DFT-r2SCAN run on cubic Co5NiTe8 [No. 216] finished: μ_0M_s = 0.048 T, spin polarisation at the Fermi level = 1 %
r²SCAN+U run on RbNi3(CO3)4 [R32] finished: μ_0M_s = 0.27 T, spin polarisation at the Fermi level = 100 %